{"compound": "AgBiS", "space_group": "Pnma", "system": "selenium at the sulfur position, site fraction 1/8", "method": "DFT (LDA)", "remark": "doubtful: it includes the strain energy of another functional's geometry", "substitution energy [eV]": 0.29}
{"compound": "HfSn3O8", "space_group": "C2/m", "system": "nitrogen at the oxygen position (site 3 of 3), site fraction 1/16", "method": "SevenNet-0+D3(BJ) (machine-learned potential)", "substitution energy [eV]": 4.47}
{"compound": "GeTiO4", "space_group": "P-421m", "system": "niobium at the titanium position, site fraction 1/4", "method": "PET-OMat-S (machine-learned potential)", "substitution energy [eV]": 1.67}
{"compound": "HfSnO4", "space_group": "Cmmm", "system": "bismuth at the hafnium position, site fraction 1/4", "method": "WC", "remark": "doubtful: it includes the strain energy of another functional's geometry", "substitution energy [eV]": 8.08}
{"compound": "SnSi4C5", "space_group": "R3m", "system": "arsenic at the carbon position (site 4 of 5), site fraction 1/15", "method": "SevenNet-l3i5 (machine-learned potential)", "substitution energy [eV]": 1.40}
{"compound": "CdZn3Se2Te2", "space_group": "Pm", "system": "gallium at the zinc position (site 3 of 3), site fraction 1/12", "method": "PET-OMat-S (machine-learned potential)", "substitution energy [eV]": 0.69}
{"compound": "MgZnO2", "space_group": "Pm", "system": "antimony at the magnesium position (site 3 of 3), site fraction 1/6", "method": "revTPSS", "remark": "doubtful: it includes the strain energy of another functional's geometry", "substitution energy [eV]": 5.32}
{"compound": "WMoSe4", "space_group": "P-6m2", "system": "tantalum at the tungsten position, site fraction 1/4", "method": "DFT-PBE", "remark": "doubtful: it includes the strain energy of another functional's geometry", "substitution energy [eV]": -0.74}
{"compound": "Co3NiSi8", "space_group": "P-1", "system": "As substituting for Si (next to 2 Co and 2 Ni), 1 in 24", "method": "DFT (LDA)", "remark": "doubtful: it includes the strain energy of another functional's geometry", "substitution energy [eV]": 0.81}
{"compound": "Sn3Ge2SiN8", "space_group": "Imm2", "system": "bismuth at the germanium position, site fraction 1/4", "method": "DFT-PBEsol", "remark": "doubtful: it includes the strain energy of another functional's geometry", "substitution energy [eV]": 2.94}
{"compound": "Ge3Si", "space_group": "P3m1", "system": "Al substituting for Si (site 1 of 2), 1 in 8", "method": "SevenNet-l3i5 (machine-learned potential)", "substitution energy [eV]": 0.06}
{"compound": "Ca2NiH4", "space_group": "Cmmm", "system": "Cd substituting for Ca, 1 in 8", "method": "DFT-PBEsol", "substitution energy [eV]": 1.41}
{"compound": "In4GaAs5", "space_group": "Cm", "system": "tin at the indium position (site 4 of 4), site fraction 1/12", "method": "PET-OMAD-S (machine-learned potential)", "substitution energy [eV]": 0.36}
{"compound": "spinel CdIn2O4", "space_group": "Fd-3m", "system": "lead at the indium position, site fraction 1/8", "method": "DFT-PBEsol", "remark": "doubtful: it includes the strain energy of another functional's geometry", "substitution energy [eV]": 2.01}
{"compound": "delafossite CuInO2", "system": "silicon at the indium position, site fraction 1/7", "method": "DFT-PBEsol", "remark": "doubtful: it includes the strain energy of another functional's geometry", "substitution energy [eV]": -1.89}
{"compound": "rock salt PbTe", "system": "antimony at the tellurium position, site fraction 1/16", "method": "DFT-PBE", "substitution energy [eV]": 1.43}
{"compound": "tetragonal gamma-LiAlO2", "system": "cobalt at the aluminum position, site fraction 1/8", "method": "DFT-PBEsol", "substitution energy [eV]": 6.31}
{"compound": "SnGe3Si8", "space_group": "P3m1", "system": "Al substituting for Si (site 4 of 8), 1 in 24", "method": "DFT-PBE", "substitution energy [eV]": 0.31}
{"compound": "Ga6P5As", "space_group": "P3m1", "system": "germanium at the phosphorus position (site 1 of 5), site fraction 1/15", "method": "DFT-r2SCAN", "remark": "doubtful: it includes the strain energy of another functional's geometry", "substitution energy [eV]": 1.78}
{"compound": "Hf3ZrN4", "space_group": "Pm-3m", "system": "C substituting for N (next to 4 Hf and 2 Zr), 1 in 16", "method": "DFT-PBEsol", "remark": "doubtful", "substitution energy [eV]": 1.54}
{"compound": "zinc blende InP", "system": "cadmium at the indium position, site fraction 1/16", "method": "SCAN", "remark": "doubtful: it includes the strain energy of another functional's geometry", "substitution energy [eV]": 1.11}
{"compound": "CdI2-type HfSe2", "system": "niobium at the hafnium position, site fraction 1/9", "method": "DFT (LDA)", "remark": "doubtful: it includes the strain energy of another functional's geometry", "substitution energy [eV]": 1.77}
{"compound": "AgSnSe2", "space_group": "R-3m", "system": "indium at the tin position, site fraction 1/7", "method": "DFT-PBEsol", "substitution energy [eV]": -0.14}
{"compound": "W4Mo", "space_group": "R-3m", "system": "Nb substituting for Mo, 1 in 7", "method": "DFT-PBEsol", "substitution energy [eV]": -0.31}
{"compound": "ScGa2AlO6", "space_group": "R3", "system": "Sn substituting for Ga (site 2 of 2), 1 in 8", "method": "PW91", "remark": "doubtful: it includes the strain energy of another functional's geometry", "substitution energy [eV]": 2.79}
{"compound": "Ga4PAs2Sb", "space_group": "R3m", "system": "Te substituting for Sb, 1 in 4", "method": "MACE-MPA-0 (machine-learned potential)", "substitution energy [eV]": -0.38}
{"compound": "L21 CrCo2Si", "system": "iron at the chromium position, site fraction 1/8", "method": "DFT-r2SCAN", "substitution energy [eV]": -0.50}
{"compound": "ScIn3O6", "space_group": "R3", "system": "titanium at the scandium position, site fraction 1/4", "method": "LAK", "remark": "doubtful: it includes the strain energy of another functional's geometry", "substitution energy [eV]": 2.05}
{"compound": "PtSSe", "space_group": "P3m1", "system": "titanium at the platinum position (next to 6 Se), site fraction 1/8", "method": "DFT (LDA)", "remark": "doubtful: it includes the strain energy of another functional's geometry", "substitution energy [eV]": -2.26}
{"compound": "SnSi2Ge3", "space_group": "P3m1", "system": "indium at the silicon position (site 2 of 2), site fraction 1/8", "method": "PET-MAD-S 1.6 (machine-learned potential)", "substitution energy [eV]": 0.10}
{"compound": "Ga10AlInP10As2", "space_group": "P1", "system": "Ge substituting for P (site 9 of 10), 1 in 10", "method": "PET-MAD-S 1.6 (machine-learned potential)", "substitution energy [eV]": 1.11}
{"compound": "Pd", "space_group": "Fm-3m", "system": "Ni substituting for Pd, 1 in 27", "method": "DFT-PBEsol", "substitution energy [eV]": 0.27}